r²SCAN+rVV10 run on rs-GaN with 33.3 cation% Mg and 16.7 cation% Nb, zero external stress, random alloy modelled by one Ga24Mg16Nb8N48 SQS finished: effective coordination number of nitrogen = 5.6, average length of bonds to N = 2.132 Å
r²SCAN+rVV10 run on layered hexagonal (held flat) Al0.75Sc0.25N with Zr on 18.8% of the cation sites and compensating vacancies on 6.25% of the cation sites, stress-free, one quasi-random Al24Sc12Zr9N48 cell finished: effective coordination number of nitrogen = 4.0, average length of bonds to N = 2.023 Å
r²SCAN+rVV10 run on Hf-doped layered hexagonal Al0.67Sc0.33N with charge-compensating cation vacancies (Hf on 6.25%, vacancies on 2.08% of cation sites), layers held flat, zero external stress, random alloy modelled by one Al28Sc16Hf3N48 SQS finished: effective coordination number of nitrogen = 4.4, average length of bonds to N = 2.025 Å
r²SCAN+rVV10 run on (Zn, Ta) co-doped layered hexagonal AlN with 25% Zn and 12.5% Ta on the cation sites, layers held flat, zero external stress, random alloy modelled by one Al30Zn12Ta6N48 SQS finished: effective coordination number of nitrogen = 4.3, average length of bonds to N = 1.976 Å
r²SCAN+rVV10 run on beryllium-substituted bulk Al0.75Sc0.25N in the graphite-like hexagonal phase (sheets held planar, 18.8% of cations substituted, compensated by removing 6.25% of the nitrogen), zero external stress, random alloy modelled by one Al27Sc12Be9N45 SQS finished: effective coordination number of nitrogen = 4.1, average length of bonds to N = 1.929 Å
r²SCAN+rVV10 run on Zn and Ti co-doped wurtzite AlN (4.17% and 4.17% of cation sites, respectively), zero external stress, random alloy modelled by one Al44Zn2Ti2N48 SQS finished: effective coordination number of nitrogen = 4.0, average length of bonds to N = 1.894 Å
r²SCAN+rVV10 run on Ga0.75Sc0.25N in the flat-layer P6_3/mmc-type hexagonal structure (planarity imposed), 12.5% of cation sites occupied by In, zero external stress, random alloy modelled by one Ga30Sc12In6N48 SQS finished: effective coordination number of nitrogen = 4.0, average length of bonds to N = 2.037 Å
r²SCAN+rVV10 run on Ga and Gd co-doped wurtzite AlN (12.5% and 12.5% of cation sites, respectively), zero external stress, random alloy modelled by one Al36Ga6Gd6N48 SQS finished: effective coordination number of nitrogen = 3.7, average length of bonds to N = 1.922 Å
r²SCAN+rVV10 run on zb-Al0.75Sc0.25N supercell whose cation sublattice is 8.33% zinc and whose anion sublattice is 8.33% oxygen, zero external stress, random alloy modelled by one Al32Sc12Zn4N44O4 SQS finished: effective coordination number of nitrogen = 3.9, average length of bonds to N = 1.934 Å, effective coordination number of oxygen = 3.5, average length of bonds to O = 1.980 Å
r²SCAN+rVV10 run on Nb/N co-substituted tetragonal HfO2 of space group P42/nmc, with Nb on 3.12% of cation sites and N on 1.56% of anion sites, zero external stress, random alloy modelled by one Hf31NbO63N SQS finished: effective coordination number of nitrogen = 2.6, average length of bonds to N = 2.014 Å
r²SCAN+rVV10 run on wurtzite Al0.75Sc0.25N with La on 8.33% of the cation sites, (0001) film at +1% biaxial strain, one quasi-random Al32Sc12La4N48 cell finished: effective coordination number of nitrogen = 3.6, average length of bonds to N = 1.960 Å
r²SCAN+rVV10 run on (Ti, C)-codoped rock-salt Al0.67Sc0.33N with 4.17% of the cations replaced by Ti and 4.17% of the anions by C, zero external stress, random alloy modelled by one Al30Sc16Ti2C2N46 SQS finished: effective coordination number of nitrogen = 5.8, average length of bonds to N = 2.103 Å, effective coordination number of carbon = 5.7, average length of bonds to C = 2.083 Å
r²SCAN+rVV10 run on wurtzite Al0.67Sc0.33N with B on 16.7% of the cation sites, (0001) film at -2% biaxial strain, one quasi-random Al24Sc16B8N48 cell finished: effective coordination number of nitrogen = 2.8, average length of bonds to N = 1.773 Å
r²SCAN+rVV10 run on zinc blende AlN co-doped with 25% Ca and 25% Si on the cation sites, zero external stress, random alloy modelled by one Al24Ca12Si12N48 SQS finished: effective coordination number of nitrogen = 3.0, average length of bonds to N = 1.859 Å
r²SCAN+rVV10 run on zinc blende GaN with Ca on 25% of the cation sites and Ti on 25% of the cation sites, stress-free, one quasi-random Ga24Ca12Ti12N48 cell finished: effective coordination number of nitrogen = 3.4, average length of bonds to N = 1.975 Å
r²SCAN+rVV10 run on cubic rocksalt (B1) Al0.83Sc0.17N with 16.7% lutetium substitution on the cation sublattice, zero external stress, random alloy modelled by one Al32Sc8Lu8N48 SQS finished: effective coordination number of nitrogen = 5.6, average length of bonds to N = 2.109 Å
r²SCAN+rVV10 run on (Mg, Ti) co-doped layered hexagonal AlN with 4.17% Mg and 4.17% Ti on the cation sites, layers held flat, zero external stress, random alloy modelled by one Al44Mg2Ti2N48 SQS finished: effective coordination number of nitrogen = 4.7, average length of bonds to N = 1.953 Å
r²SCAN+rVV10 run on Sr and Sn co-doped wurtzite GaN (4.17% and 4.17% of cation sites, respectively), zero external stress, random alloy modelled by one Ga44Sr2Sn2N48 SQS finished: effective coordination number of nitrogen = 3.9, average length of bonds to N = 1.956 Å
r²SCAN+rVV10 run on Zn and W co-doped wurtzite AlN (25% and 8.33% of cation sites, respectively), zero external stress, random alloy modelled by one Al32Zn12W4N48 SQS finished: effective coordination number of nitrogen = 3.7, average length of bonds to N = 1.909 Å
r²SCAN+rVV10 run on zinc blende Al0.67Sc0.33N with Ga on 33.3% of the cation sites, stress-free, one quasi-random Sc16Al16Ga16N48 cell finished: effective coordination number of nitrogen = 3.9, average length of bonds to N = 1.970 Å
r²SCAN+rVV10 run on Ca and Sn co-doped wurtzite AlN (4.17% and 4.17% of cation sites, respectively), zero external stress, random alloy modelled by one Al44Ca2Sn2N48 SQS finished: effective coordination number of nitrogen = 3.9, average length of bonds to N = 1.902 Å
r²SCAN+rVV10 run on Y-doped zinc-blende Al0.75Sc0.25N (12.5% of cations replaced), zero external stress, random alloy modelled by one Al30Sc12Y6N48 SQS finished: effective coordination number of nitrogen = 3.7, average length of bonds to N = 1.968 Å
r²SCAN+rVV10 run on cubic rocksalt (B1) Al0.83Sc0.17N with 2.08% lanthanum substitution on the cation sublattice, zero external stress, random alloy modelled by one Al39Sc8LaN48 SQS finished: effective coordination number of nitrogen = 5.7, average length of bonds to N = 2.064 Å
r²SCAN+rVV10 run on zb-Al0.67Sc0.33N supercell whose cation sublattice is 2.08% calcium and whose anion sublattice is 2.08% oxygen, zero external stress, random alloy modelled by one Al31Sc16CaN47O SQS finished: effective coordination number of nitrogen = 3.8, average length of bonds to N = 1.953 Å, effective coordination number of oxygen = 3.4, average length of bonds to O = 1.985 Å